Calculated properties

crystal  space group  system  method  remark  result
Cu8 O2 S1 Se1  F-43m, cubic  -  AM05  -  formation energy -0.03 eV per atom
Au1 Cu1 Sn2(11-20) surface  P-6m2, hexagonal  10.8 Å film  MACE-MPA-0 (machine-learned potential)  -  E_surf 0.59 J m-2
GaAl2As3  P3m1  neutral Al vacancy (site 2 of 2), 24-atom cell, from the pure elements  DFT-LDA  doubtful  E_form 3.78 eV
Ba1 I2 Li4 Se2  P4/mmm, tetragonal  Bi on the Se site, 1 in 8  PBE+D4  -  net spin magnetization integrated over the cell 1.002 Bohr magnetons; maximum atom-resolved spin moment 0.342 Bohr magnetons